Calculated properties

Formula  Case  Functional  Remark  Result
O on N's site in a stack of amorphous SiO2 between TiN(001) electrodes with 1.7 more O per nm²  4.2 Å inside the electrode from interface 2, at a site bonded to 6 Ti, 8.6×10¹³ per cm²  PBEsol  one site in one model; only its sign was checked against measurements  change in electron barrier height, ΔΦ_B,n (positive = higher EWF) -0.02 eV
Rh(CO)2* dissociation into Rh(CO)* and CO* on Rh(111)  -  harmonic transition-state theory on rev-vdW-DF2  this method missed its lab check on barriers  base-10 logarithm of the forward reaction rate constant in s⁻¹ at 200 °C 10.0; base-10 logarithm of the forward reaction rate constant in s⁻¹ at 300 °C 10.6; base-10 logarithm of the forward reaction rate constant in s⁻¹ at 400 °C 11.0; log10 k_b (s⁻¹ per site, unit coverages) at 300 °C 11.4
hcp Ru(0001)/3.5 F atoms per nm²/hcp Ru(0001) junction  stack order bottom → top, close-packed rows ∥  r2SCAN  an idealized interface  average Bader charge per F atom in the interlayer -0.65 e; minimum F-Ru distance 2.04 angstrom
one adsorbed Ir atom at a B-type step (triangular microfacet) of Ir(111) with an alternating Ir–Mg step edge  -  transition-state theory on RPBE with r2SCAN+rVV10's prefactor  the same calculation in r2SCAN+rVV10 missed its lab check on barriers; the adatom is metastable, as it's lower once it enters or rearranges the surface; the added element's arrangement is assumed; the prefactor is assumed, and may be tenfold off  exchange-mediated step-descent rate per path, 25 °C 91000 s⁻¹; exchange-mediated step-descent rate per path, 100 °C 2.8e+06 s⁻¹; exchange-mediated step-descent rate per path, 250 °C 1.4e+08 s⁻¹; exchange-mediated step-descent rate per path, 400 °C 1.2e+09 s⁻¹
unsupported (010) nanosheet comprising 8 cationic layers of orthorhombic Pca21-ZrO2  polar axis along c, in-plane lattice parameters relaxed, areas refer to the as-cut cell, clean surfaces  PBEsol on r2SCAN+rVV10 geometries  not checked against measurements  specific surface energy (mean of both faces) 1.70 J/m^2; E − E(bulk monoclinic P21/c) 407.9 meV per cation; energy of the parent bulk crystal relative to the bulk monoclinic (P21/c) phase 52.3 meV per cation; abs. face-to-face vacuum-level offset 0.00 eV
amorphous Si28B6P4O75 (BPSG, 3 B : 2 P : 14 Si)  reaction P-O + HF → P-F + H-O of one molecule with one P-O bond, at one 1.56 Å bond picked for a low transition state, with the attacked P bonded to 4 O, and the leaving O to 1 P and 1 Si at an angle of 147° to the bond, in the product  r2SCAN+rVV10  the glass is a bond-switching model  P···O separation of the attacked centre and the leaving atom 3.20 angstrom; distance between the attacked P and the F of the molecule 1.54 angstrom; separation between the incoming molecule's F and the transferred H 3.85 angstrom; distance between the leaving-group oxygen and the transferring hydrogen 0.98 angstrom
amorphous In-Ga-Zn oxide (In:Ga:Zn = 1:1:4)  -  r2SCAN  a learned potential made the glass  average coordination number of O 3.71
aqueous conversion of [FeF(OH)(H2O)4] (octahedral, quintet) to [FeF(OH)(H2O)3] (square pyramidal, quintet)  atom balance closed with H2O(liq)  ωB97M-V/SMD//B3LYP-D4 with 12 explicit outer waters and a learned potential's vibrations  not checked against measurements; unsure by about 10 kJ/mol  standard Gibbs energy change at 25 °C 21.0 kJ mol⁻¹
Pt in place of one Si atom 3.2 Å below the Si-terminated Mo3Si(110) surface  -  BEEF-vdW on rescaled rev-vdW-DF2 geometries  the same calculation in rev-vdW-DF2 missed its lab check on pure metals  Pt_Si defect formation energy with chemical potentials from solid Pt and solid Si 0.89 eV
one Mg atom on free-standing pristine monolayer 1T-SnS2  -  HSE06+rVV10 on r2SCAN+rVV10 geometries  the same calculation in r2SCAN+rVV10 missed its lab check; may not be converged  saddle-point energy for passing through, measured from the free-atom limit 1.37 eV
B20 CoSi  -  RPBE  not checked against measurements  electron-phonon coupling constant λ 0.100; transport electron-phonon coupling constant λ_tr 0.0946; ω_ln (log-averaged phonon frequency) 28.6 meV
gas-phase dissociative electron attachment e⁻ + P(iPr)Cl2 → P(iPr)Cl⁻ + Cl  -  B2GP-PLYP-D3(BJ)//ωB97X-D3(BJ)  not checked against measurements  reaction threshold energy from thermochemistry at 0 K 2.22 eV
CH2C(CH)CH adsorbed on CsCl-type RuSi(110) with Ru/Si termination  -  RPBE//rev-vdW-DF2  the same calculation in rev-vdW-DF2 missed its lab check  ΔE_f [CH4(g)/H2(g) reference] 6.72 eV
antipolar orthorhombic (Pbca) ZrO2 with La on 12.5% of the cation sites and compensating vacancies on 3.12% of the O sites, with the dopants filling adjacent cation planes in turn, normal to the polar phase's b axis  σ = 0, Zr28La4O62 supercell  HSE06 on r2SCAN+rVV10 geometries  not checked against measurements  relative energy with respect to the ferroelectric Pca2_1 phase -2.2 meV per formula unit
gaseous PH3  name: phosphine  ωB97X-D3(BJ)  -  P–H interatomic distance (central atom to ligand) 1.416 angstrom; ∠H–P–H 94 deg
rearranged form of hydroxylated hexagonal La2O3(0001), with OH, after replacing 0.8 OH per nm² by Br  reaction OH(surface) + 1/2 Br2(g) → Br(surface) + 1/2 O2(g) + 1/2 H2(g), 1.20 nm² cell  r2SCAN+rVV10  not checked against measurements  avg. reaction energy, zero to current coverage 0.28 eV
wurtzite Al0.75Sc0.25N with 8.33% Y on the cation sublattice  (0001) epitaxial film, biaxial strain of 0%, alloy modelled by one Al32Sc12Y4N48 SQS, spatially uniform P reversal passing through hexagonal BN-like layers  r2SCAN  the same calculation in r2SCAN+rVV10 missed its lab check; real films switch at far lower fields  E_c,int from the path's maximum slope, forward direction 25.8 MV/cm; backward-switching intrinsic E_c, from the steepest gradient of the energy–polarization path 24.4 MV/cm
yttrium-doped tetragonal HfO2 (space group P42/nmc) with Y on 12.5% of its cation sites and compensating vacancies on 3.12% of its O sites  epitaxially strained to the (001) plane of the polar phase at 0% biaxial strain, in its own lowest-energy orientation, single Hf28Y4O62 SQS  r2SCAN  not checked against measurements; the tetragonal cell is distorted, and is tetragonal only on average  direction-averaged optical permittivity 4.55
Hf(OtBu)4 adsorbed on amorphous Al2O3 with 7.2 OH per nm²  non-dissociative adsorption, θ = 0.45 nm⁻²  rev-vdW-DF2//r2SCAN+rVV10  not checked against measurements; partly dissociated, with a bond stretched by over 18%; one small patch, and a learned potential made the glass; the surface is metastable, as it has a lower form; a bond of the surface opens  adsorption energy, negative when adsorption is favourable -1.65 eV
indium zinc oxide (amorphous, 1 In per 3 Zn)  O atom (bonded to 2 In and 2 Zn; 2.94 Å from the defect) at an O vacancy (charge +2; the missing O was bonded to 2 In and 2 Zn; nearest metals In at 2.2 Å, Zn at 2.5 Å, Zn at 2.5 Å, In at 2.7 Å and In at 3.2 Å)  r2SCAN  not checked against measurements; a learned potential made the glass; without the cell's charged background, about 0.2 eV higher per unit of positive charge; with the core hole its sign may differ  initial-state chemical shift of the O 1s binding energy from its mean in the defect-free film 0.14 eV; initial-state ΔBE(O 1s) vs. the same atom without the defect 0.08 eV
amorphous HfO2 with 6.7 OH groups/nm²  surface O atom (bonded to H and Hf, and to Hf of the adsorbate; level with the adsorbate-free surface's top heavy atom; one of 2 alike) beside intact adsorbed HfBr4, surface concentration Γ = 0.84 nm⁻²  HSE06 ΔSCF on r2SCAN+rVV10 geometries  its lab check passed, but had no case like this; one small patch, and a learned potential made the glass  O 1s core-level binding energy (CLBE, from the surface's pre-adsorption vacuum level, aligned to one measured peak) 536.53 eV; O 1s binding energy shift relative to the substrate peak 2.18 eV
H2O2 adsorbed on the clean Si-Co-Si-terminated CoSi2(111) surface  coverage 0.91 per nm², reacted: split into OH (on Si) and OH (on Co and Si), 1 O-O bond opened  vdW-DF2  not checked against measurements; other products may be lower  reactive adsorption energy from the gas (negative if exothermic) -5.13 eV
the reaction CHOH* → CH* + OH* on Al/Sc-terminated Al3Sc(111)  -  harmonic transition-state theory on rev-vdW-DF2  this method missed its lab check on barriers  base-10 logarithm of the forward reaction rate constant in s⁻¹ at 200 °C 9.7; base-10 logarithm of the forward reaction rate constant in s⁻¹ at 300 °C 10.4; base-10 logarithm of the forward reaction rate constant in s⁻¹ at 400 °C 10.8; log10 k_b (s⁻¹ per site, unit coverages) at 300 °C -2.5
bare Si(100) p(2×2) surface with tilted dimers  surface Si atom (bonded to 3 Si, and to Si of the adsorbate; 0.3 Å below the adsorbate-free surface's top heavy atom) beside reacted SiH3(NMe2) (split into SiH3 (on Si) and C2H6N (on Si)), surface concentration Γ = 0.85 nm⁻²  PBEsol ΔSCF on r2SCAN+rVV10 geometries  its lab check passed, but had no case like this; other products may be lower  Si 2p3/2 core-level binding energy (CLBE, from the surface's pre-adsorption vacuum level, aligned to one measured peak) 104.27 eV; Si 2p3/2 binding energy shift relative to the substrate peak -0.07 eV